Experimentally, LaBi (Fm-3m) has a formation enthalpy of -53 kcal/mol (NaCl type).
Q: What does r2SCAN+rVV10 give for B1 LaBi?
A: The formation energy from the elements is -1.30 eV atom⁻¹.

Task: estimate the r2SCAN meta-GGA result for Fe$_{3}$Pd$_{4}$Cu (space group P4/mmm, tetragonal).
Answer: modulus of rigidity 65 GPa and elastic modulus 174 GPa

Q: What does HSE06 hybrid DFT give for NaSrPS$_{4}$ (space group P2$_{1}$/m, monoclinic)?
A: The computed E$_{g}$ is 3.45 eV.

Q: What does r2SCAN meta-GGA give for ReNi (space group P4/mmm, tetragonal)?
A: The B$_{0}$ is 308 GPa.

Q: What does G0W0@HSE06 give for O'3-NaNiO2 (space group C2/m)?
A: The minimum spin-conserving direct band gap (HSE06+G0W0) is 3.07 eV, the exchange splitting of the conduction band minimum from G0W0 on top of HSE06 is 0.00 eV, the HSE06+G0W0 band gap is 2.75 eV and the energy separation between spin-up and spin-down valence band maxima from one-shot GW on HSE06 is 0.00 eV.

Task: estimate the r2SCAN+DMFT at 600 K with a fixed double counting result for Ti8C4O3 (space group C2/m).
Answer: magnetic-ion contribution to the states at the poorer edge of the DMFT gap (0 if there is no gap or a wide band sets it) 0.00 %

Q: What does r2SCAN meta-GGA give for Pd$_{3}$Se (space group Cmcm, orthorhombic)?
A: The modulus of rigidity is 30 GPa and the elastic modulus is 81 GPa.

Task: estimate the r2SCAN meta-GGA result for Mg$_{5}$In$_{3}$ (space group Fmmm, orthorhombic).
Answer: formation energy from the elements -0.12 eV atom⁻¹